First-principles data

Calculations on Au2Tl3Ga [Fmm2] with GGA-PBE yield an average nearest-neighbor distance around Ga (CN = 15) of 3.504 Å.